Computed values

- Li$_{3}$OsBr$_{8}$ (C222, orthorhombic): r2SCAN+rVV10 m$_{e}$* 2.80 m0
- Na$_{2}$Sn(PO$_{4}$)$_{2}$ (P-3, trigonal): r²SCAN m$_{e}$* 0.64 m0
- Ga$_{2}$SnSe$_{4}$ (Cccm, orthorhombic): r2SCAN+rVV10 m$_{e}$* 0.34 m0
- lithium tellurate (P4$_{1}$22, tetragonal): r²SCAN m$_{e}$* 0.65 m0
- RbNaTe (P4/nmm, tetragonal): r2SCAN+rVV10 m$_{e}$* 0.25 m0
- Cu$_{2}$FeAsO$_{6}$ (P1, triclinic): r2SCAN+U m$_{e}$* 15.00 m0
- Sr$_{5}$Se$_{4}$S (I4/mmm, tetragonal): r2SCAN+rVV10 m$_{e}$* 0.40 m0
- Ca$_{4}$N$_{2}$S (Cmcm, orthorhombic): r²SCAN m$_{e}$* 0.54 m0
- KMgPdCl6 (C2): r2SCAN+rVV10 m$_{e}$* 17.00 m0
- SmBiO$_{3}$ (C2/m, monoclinic): r²SCAN m$_{e}$* 0.55 m0
- RaSr$_{3}$Mn$_{4}$O$_{12}$ (P-6m2, hexagonal): r2SCAN+U m$_{e}$* 3.10 m0
- RbTl$_{2}$VCl$_{5}$ (Immm, orthorhombic): r2SCAN+U+rVV10 m$_{e}$* 1.90 m0